Task: estimate the GGA-PBE result for hexagonal Ta3Fe2Si3 (P6_3/mcm, hexagonal).
Answer: largest atom-resolved magnetic moment 1.73 Bohr magnetons, μ_0M_s 0.00 T, absolute DOS spin polarization at E_F 0.0 % and ferromagnetic stabilization energy relative to the lowest competing magnetic order -38 meV per magnetic atom

Task: estimate the r2SCAN meta-GGA result for orthorhombic YbLuGa4 (Imm2, orthorhombic).
Answer: magnetization M 0.0 Bohr magnetons per atom

Q: What does r2SCAN meta-GGA give for NaVTeO6 (Ima2)?
A: The magnetization M is 0.0 Bohr magnetons per atom.

Q: What does r2SCAN+U give for tetragonal Rb2VCl4 (I4/mmm, tetragonal)?
A: The V/N is 29 Å³/atom.

Q: What does GGA-PBE give for cubic HfPd3 (Pm-3m, cubic)?
A: The shear modulus is 84.6 GPa and the Young's modulus is 219 GPa.

Q: What does r2SCAN meta-GGA give for ZrMn6Pb2Sn2P2 (P6/mmm)?
A: The magnetization M is 0.0 Bohr magnetons per atom.

Q: What does r2SCAN meta-GGA give for tetragonal NaAg(CO3)2 (I4/mmm, tetragonal)?
A: The E_f is -1.2 eV atom⁻¹.

Q: What does r2SCAN meta-GGA give for hexagonal Li6AsSeI (P6_3mc, hexagonal)?
A: The computed energy band gap is 2.4 eV.

Q: What does r2SCAN meta-GGA give for orthorhombic NbMn6Ir6 (Cmcm, orthorhombic)?
A: The E_f is -0.4 eV atom⁻¹.

Q: What does r2SCAN meta-GGA give for monoclinic NiRuSb6 (C2/m, monoclinic)?
A: The V/N is 25 Å³/atom.

Q: What does r2SCAN meta-GGA give for tetragonal Mn2TaO6 (P4_2/mnm, tetragonal)?
A: The V/N is 10 Å³/atom.

Q: What does r2SCAN meta-GGA give for hexagonal LaRh3CuP (P-6m2, hexagonal)?
A: The ρ is 9.18 g/cm3, the atomisation energy per atom is 5.35 eV atom⁻¹ and the electronic DOS g(E_F) is 0.547 per eV per atom.

Task: estimate the r2SCAN+U result for triclinic Mg2MnCrO6 (P1, triclinic).
Answer: magnetization M 0.5 Bohr magnetons per atom

Task: estimate the GGA-PBE result for tetragonal Au2CrO4 (I4_1/amd, tetragonal).
Answer: E_f -0.9 eV atom⁻¹

Task: estimate the r2SCAN+U result for rhombohedral CaNiO2 (R-3m, rhombohedral).
Answer: ρ 4.88 g/cm3

Task: estimate the r2SCAN+rVV10 result for anti-K2NiF4-type K4OBr2.
Answer: magnetization M 0.0 Bohr magnetons per atom

Q: What does r2SCAN+U give for orthorhombic La4CoO8 (Cmmm, orthorhombic) (remark: the magnetic order is undecided)?
A: The largest atom-resolved magnetic moment is 0.94 Bohr magnetons, the μ_0M_s is 0.06 T and the ferromagnetic stabilization energy relative to the lowest competing magnetic order is 0.0 meV per magnetic atom.

Task: estimate the r2SCAN meta-GGA result for Mn3AuN (Pm-3m) (remark: the magnetic order is undecided).
Answer: largest atom-resolved magnetic moment 3.29 Bohr magnetons, μ_0M_s 1.98 T, absolute DOS spin polarization at E_F 19 % and ferromagnetic stabilization energy relative to the lowest competing magnetic order 2 meV per magnetic atom

Task: estimate the r2SCAN meta-GGA result for tetragonal Y2BiAs (I4_1/amd, tetragonal).
Answer: V/N 28 Å³/atom

Q: What does HSE06 hybrid DFT give for trigonal Li2BaMg(PO4)2 (P-3, trigonal)?
A: The computed energy band gap is 7.9 eV.

Task: estimate the r2SCAN+D4 result for triclinic S2O3Cl4 (P1, triclinic) (ISPIN = 1).
Answer: ρ 2.18 g/cm3

Task: estimate the GGA-PBE result for triclinic Ba3SiO4I2 (P-1, triclinic).
Answer: magnetization M 0.0 Bohr magnetons per atom

Q: What does r2SCAN meta-GGA give for Sc4Ga13 (Cmmm)?
A: The V/N is 18 Å³/atom.

Task: estimate the r2SCAN meta-GGA result for orthorhombic LaOsSi (Pnma, orthorhombic) (ISPIN = 1).
Answer: ρ 10.18 g/cm3, atomisation energy per atom 6.15 eV atom⁻¹ and electronic DOS g(E_F) 0.702 per eV per atom

Q: What does r2SCAN meta-GGA give for RbMnO2 (P-4)?
A: The V/N is 17 Å³/atom.

Q: What does GGA-PBE give for rhombohedral Co5Ru6Ga9 (R-3m, rhombohedral)?
A: The magnetization M is 0.2 Bohr magnetons per atom.

Q: What does r2SCAN meta-GGA give for rhombohedral rubidium lead fluoride (R3c, rhombohedral)?
A: The magnetization M is 0.0 Bohr magnetons per atom.

Task: estimate the GGA-PBE result for Cs3TaS4 (I-43m).
Answer: computed E_g^dir 2.72 eV

Task: estimate the r2SCAN meta-GGA result for monoclinic Cu2BeSiSe4 (Pc, monoclinic).
Answer: V/N 20 Å³/atom

Task: estimate the r2SCAN meta-GGA result for trigonal IrTeCl (P3m1, trigonal).
Answer: ρ 7.75 g/cm3, energy relative to competing phases 41 meV/atom and atomisation energy per atom 4.02 eV atom⁻¹

Q: What does r2SCAN meta-GGA give for Gd2Au (Pnma)?
A: The E_f is -0.6 eV atom⁻¹.

Q: What does r2SCAN+rVV10 give for tetragonal Ba3Sr2Cl9 (P-4, tetragonal) (ISPIN = 1)?
A: The V/N is 31 Å³/atom.